DFT results

HSE06 gives a (101)-oriented Pt4Sn surface (I4/m, #87) (film 10.2 angstroms in thickness) a N(E) within ~0.2 eV of EF of 0.567 states/eV per atom.

PBEsol gives a (10-11)-oriented Pt2Sn3 surface (R-3c, #167) (film 11.1 angstroms in thickness) (remark: doubtful) a N(E) within ~0.2 eV of EF of 0.548 states/eV per atom.

HSE06 predicts that a (10-10)-oriented Mn2Ge surface (P6_3/mmc, #194) (film 14.2 angstroms in thickness) has a N(E) within ~0.2 eV of EF of 0.296 states/eV per atom, a spin polarization near the Fermi level of -11.79 % and a highest spin magnetic moment among all atomic sites of 4.120 μB.

PBEsol gives the (110) surface of Y3Cu (P4/mmm) (9.8 Å film) a N(E) within ~0.2 eV of EF of 1.441 states/eV per atom.

WC gives a (10-10)-oriented HfNiAuAl surface (P-3m1, #164) (film 7.3 angstroms in thickness) a N(E) within ~0.2 eV of EF of 0.663 states/eV per atom.

r²SCAN+SOC gives Ca4Ag2InGa (R-3m) a N(E) within ~0.2 eV of EF of 0.592 states/eV per atom.

PBEsol gives the (100) surface of CaCoPdGe2 (I-4m2) (4.1 Å film) a N(E) within ~0.2 eV of EF of 0.708 states/eV per atom and a highest spin magnetic moment among all atomic sites of 0.000 μB.

PBEsol predicts that a (010)-oriented SnSi3C surface (Imm2, #44) (film 7.5 angstroms in thickness) has a N(E) within ~0.2 eV of EF of 0.250 states/eV per atom.

HSE06 predicts that a film with its surfaces parallel to the (11-20) planes of Fe3CoNi (thickness: approx. 7 Å) (remark: not the ground state) has a N(E) within ~0.2 eV of EF of 0.261 states/eV per atom, a spin polarization near the Fermi level of -13.02 % and a highest spin magnetic moment among all atomic sites of 3.333 μB.

r²SCAN+rVV10 gives Zr2Co2Al (Immm, #71) a N(E) within ~0.2 eV of EF of 0.850 states/eV per atom.

GAM gives a (110)-oriented Ir2Co3 surface (I4/mmm, #139) (film 7.5 angstroms in thickness) a N(E) within ~0.2 eV of EF of 1.311 states/eV per atom, a spin polarization near the Fermi level of -44.94 % and a highest spin magnetic moment among all atomic sites of 1.959 μB.

r2SCAN gives a (100)-oriented AuCu2Zn surface (I4/mmm, #139) (film 7.5 angstroms in thickness) (remark: doubtful: the k-mesh, or the interpolation on it, may be too coarse) a N(E) within ~0.2 eV of EF of 0.303 states/eV per atom.

rVV10 gives a two-dimensional (2D) nanosheet of ordered Hf0.5Ti0.5Te2 (P2/m, #10) (3-layer) a N(E) within ~0.2 eV of EF of 0.353 states/eV per atom.

LDA gives the (100) surface of Ag8Sb (I4/mmm) (4.3 Å film) a N(E) within ~0.2 eV of EF of 0.376 states/eV per atom.

PBEsol predicts that a film with its surfaces parallel to the (0001) planes of Zr3In (ca. 10 Å thick, outermost indium exchanged for lead) has a N(E) within ~0.2 eV of EF of 1.270 states/eV per atom.

PBEsol predicts that L21 ZrNi2Ga has a N(E) within ~0.2 eV of EF of 0.791 states/eV per atom and a ⟨vF⟩ of 3.226 10⁵ m/s.

HSE06 predicts that a (110)-oriented ordered Mg0.5Zn0.5Sc surface (P4mm, #99) (film 4.4 angstroms in thickness) has a N(E) within ~0.2 eV of EF of 0.706 states/eV per atom.

r²SCAN+SOC gives a (11-20)-oriented Ti2InN surface (R3m, #160) (film 9.1 angstroms in thickness) a N(E) within ~0.2 eV of EF of 0.573 states/eV per atom.

r2SCAN gives a (100)-oriented ZrFe4Si2 surface (P4_2/mnm, #136) (film 3.4 angstroms in thickness) a N(E) within ~0.2 eV of EF of 0.697 states/eV per atom, a spin polarization near the Fermi level of -7.25 % and a highest spin magnetic moment among all atomic sites of 2.930 μB.

WC predicts that a (110)-oriented RuCo4Ni surface (Amm2, #38) (film 6.4 angstroms in thickness) has a N(E) within ~0.2 eV of EF of 1.506 states/eV per atom, a spin polarization near the Fermi level of -40.75 % and a highest spin magnetic moment among all atomic sites of 1.970 μB.

LDA predicts that a (10-10)-oriented HfPtAl surface (P-62m, #189) (film 6.1 angstroms in thickness) has a N(E) within ~0.2 eV of EF of 0.993 states/eV per atom.

BLYP predicts that a (10-10)-oriented La6RhSn2 surface (P-62m, #189) (film 22.0 angstroms in thickness) has a N(E) within ~0.2 eV of EF of 1.150 states/eV per atom.

PBEsol predicts that a (101)-oriented B11 TiAg surface (P4/nmm, #129) (film 5.4 angstroms in thickness) (remark: doubtful) has a N(E) within ~0.2 eV of EF of 1.092 states/eV per atom.

HSE06 predicts that the (111) surface of Pu3Ga (Pm-3m) (5.1 Å film) (remark: not the ground state) has a N(E) within ~0.2 eV of EF of 0.516 states/eV per atom and a spin polarization near the Fermi level of -26.49 %.

r2SCAN gives a (10-10)-oriented Hf2NbC3 surface (P-3m1, #164) (film 5.6 angstroms in thickness) (remark: doubtful: the average over energy may be far from the value at the Fermi level itself, and can even change the other way) a N(E) within ~0.2 eV of EF of 0.308 states/eV per atom.

LDA gives the (100) surface of YFe2GeP (I4mm) (3.9 Å film) a N(E) within ~0.2 eV of EF of 0.654 states/eV per atom, a spin polarization near the Fermi level of -28.82 % and a highest spin magnetic moment among all atomic sites of 1.055 μB.

r2SCAN gives BaPtGa2 (R-3m, #166) a N(E) within ~0.2 eV of EF of 0.750 states/eV per atom and a ⟨vF⟩ of 4.641 10⁵ m/s.

PBEsol predicts that ZrPd2Al5 (I4/mmm, #139) has a N(E) within ~0.2 eV of EF of 0.205 states/eV per atom, an arithmetic mean of the Voigt and Reuss shear moduli of 80.28 GPa, a Young's modulus (Voigt–Reuss–Hill average) of 199.4 GPa, an elastic modulus C11 of 224.9 GPa, an elastic modulus C12 of 64.80 GPa and an elastic modulus C13 of 88.67 GPa.

r²SCAN+D3(BJ)-ATM gives a (100)-oriented La4Sn2O surface (I4/mmm, #139) (film 4.8 angstroms in thickness) a N(E) within ~0.2 eV of EF of 1.083 states/eV per atom.

optB86b-vdW predicts that the (110) surface of AuAgSb (F-43m) (13.6 Å film) has a N(E) within ~0.2 eV of EF of 0.393 states/eV per atom.

r2SCAN gives a (100)-oriented BiTeS2O surface (P4/nmm, #129) (film 11.8 angstroms in thickness) a N(E) within ~0.2 eV of EF of 0.266 states/eV per atom.

r2SCAN gives Sr5Ca (P4/mmm, #123) a N(E) within ~0.2 eV of EF of 1.433 states/eV per atom.